First-principles data

compound & symmetry & case & functional & remark & result \\
\hline
Ti$_3$Co$_2$Cu & P4/mmm, #123 & (001) biaxial strain, ε = -1.5% & DFT-r2SCAN & - & lattice strain Δd/d$_0$ of the (001) planes 1.611 % \\
SrPtGe3 & I4mm & +2.4% uniaxial strain along [001] & DFT-r2SCAN & - & mean transverse strain ε$_{trans}$ -0.852 % \\
InZnAs$_2$ & P2/m, #10 & - & PET-OMat-S (machine-learned potential) & - & atomic volume 22 Å³/atom \\
VMnCd & I4mm, #107 & - & DFT-r2SCAN & - & atomic volume 15 Å³/atom \\
YZr$_2$B$_6$ & P6/mmm, #191 & - & PBEsol+SOC & - & near-Fermi-level density of states (DOS, window half-width ≈ 0.2 eV) 0.175 states/eV per atom \\
KCaI$_2$Br & P1, #1 & (001) biaxial strain, ε = +1% & DFT-r2SCAN & - & lowest zone-centre optic mode frequency (negative when imaginary) 33.16 cm^-1; relative permittivity ε$_r$ (electronic contribution, averaged over directions) 2.877; polarization-averaged long-wavelength refractive index 1.696 \\
TaZr$_2$TiN$_4$ & Cmmm, #65 & - & MACE-MPA-0 (machine-learned potential) & - & bulk modulus B$_0$ 275 GPa \\
CoNi$_5$ & P4/mmm, #123 & -0.8% axial strain in the [110] direction & DFT-r2SCAN & - & atomic volume 11 Å³/atom \\
Sr$_2$TeH$_2$ & I4/mmm, #139 & - & r2SCAN-L & doubtful & electron band mass 0.43 m0 \\
SrPt$_2$Cu$_3$ & P6/mmm, #191 & same cell size and shape as SrPt$_2$Au$_3$ & BEEF-vdW & - & lowest zone-centre optic mode frequency (negative when imaginary) 28.99 cm^-1 \\
scheelite zirconium germanate & - & +1.5% biaxial strain in (001), no Poisson relaxation & DFT-r2SCAN & - & ΔE vs. the undeformed cell 8.527 meV atom⁻¹; half-trace of the in-plane stress tensor (compression negative) 8.415 GPa \\
cesium hexachlorozirconate & P-3m1, #164 & uniaxial ε_[1-100] = +1.5%, ε$_⊥$ = 0 & HSE12+SOC & - & lowest zone-centre optic mode frequency (negative when imaginary) 34.07 cm^-1 \\